1. Sr7MgAl12O24Se2 [R3m], (11-23) face: r²SCAN (remark: perhaps lowered by a distortion) surface energy 1.43 J/m2
2. Pd6CuTe [Fm-3m], (100) surface: r²SCAN surface energy 1.23 J/m2
3. Ba3SeO6 [C2/m], (201) face: r2SCAN+rVV10 surface energy 0.87 J/m2
4. HfPdCu [I4mm], (110) face: r²SCAN surface energy 1.71 J/m2
5. RbNbOI4 [C2], (310) face: r²SCAN surface energy 0.10 J/m2
6. Ca16TiGe15O48 [P-1], (101) surface: r²SCAN surface energy 1.36 J/m2
7. Pd7B3 [P63mc], (10-12) face: GGA-PBEsol surface energy 1.83 J/m2
8. PdSe [P42/m], (100) face: r2SCAN+rVV10 surface energy 1.05 J/m2